NaTaN₂ (R3̄m), biaxial ε_∥ = +4.5%, (0001) plane by DFT (r2SCAN) → cell volume per atom 13 Å3/atom